Computed values

DFT (PBEsol) gives v_Pt⁰ (8-fold site) in tetragonal CuMgPt2Ti2Zn2 (No. 115) (periodic cell with 32 atoms) a DOS within ~0.4 eV of E_F of 0.590 states/eV per atom.

r2SCAN meta-GGA gives v_Ba⁰ in orthorhombic BaHfS3 (No. 63) (30-site supercell, all Δμ = 0 relative to the elemental phases) a formation enthalpy of 6.86 eV.

HSE06+D3 gives an ultrathin sheet of monoclinic GeS4Se4Sn3 (No. 6) (layer number N = 1) a mean distance to the closest neighbouring atom of 2.541 angstrom, a thickness d from the bottommost to the topmost atom of 3.314 angstrom, a unit-cell parameter a of 3.673 angstrom and a length of lattice vector b of 12.69 angstrom.

r2SCAN+SOC gives a tetragonal CaGe2PtZn(100) slab (No. 119) (t_film = 8.3 Å) a work function Φ of 3.99 eV.

DFT (PBEsol) predicts that an orthorhombic Cu2SeSiTe2(010) slab (No. 36) (t_film = 3.5 Å) has a specific surface energy of 0.31 J/m2.

DFT (PBEsol) gives a neutral Zn vacancy in CdZn3Se3Te (R3m) (32-atom cell, from the pure elements) a formation enthalpy of 2.74 eV.

DFT (PBEsol) predicts that Sc substituting for Mo in Mo (Im-3m) (1 in 32) (remark: doubtful) has a DOS within ~0.4 eV of E_F of 0.599 states/eV per atom.

r2SCAN meta-GGA gives v_Zn⁰ (next to 3 S and 1 Te) in trigonal Mg2S5TeZn4 (No. 143) (periodic cell with 36 atoms) a net spin magnetic moment per cell of 2 μB and a largest on-site spin moment of 0.406 μB.

r2SCAN meta-GGA gives orthorhombic Ag3Bi4MgSr2 (No. 21) a DOS within ~0.4 eV of E_F of 0.138 states/eV per atom.

r2SCAN+rVV10 gives Re_Pb in massicot (OPb) (sublattice concentration 1/16) a ΔE_sub of 2.91 eV.

HISS gives tetragonal AlNbPd5 (No. 123) a DOS within ~0.4 eV of E_F of 0.234 states/eV per atom.

MACE-MPA-0 (machine-learned potential) gives a neutral Ca-on-Pt antisite (site 2 of 3) in Ca2MnPt4Ga3 (P-4m2) (30-atom cell, from the pure elements) a formation enthalpy of 1.71 eV.

PBEsol+DMFT gives Ni_Pt⁰ in cubic Ni4PtZr (No. 216) (periodic cell with 24 atoms) a maximum PM-phase persistent d-shell moment of 0.439 μB and a maximum equal-time d-shell moment of 1.045 μB.

r2SCAN meta-GGA predicts that O_P (site 2 of 3) in rhombohedral Al5AsP3Sb (No. 160) (sublattice concentration 1/12) (remark: doubtful: the cells may differ in a second way, such as a distortion that only some of them made, so their differences needn't come from the stated change) has an average nearest-neighbor distance at the 4-coordinate dopant site of 2.266 angstrom.

SG4 gives a rhombohedral CdPb2Se4Sn(11-20) slab (No. 160) (t_film = 10.5 Å) a calculated band gap of 0.61 eV.

r2SCAN meta-GGA predicts that P_i⁰ in trigonal As2Ga8P3Sb3 (No. 156) (48-site supercell, all Δμ = 0 relative to the elemental phases) has a formation enthalpy of 2.12 eV.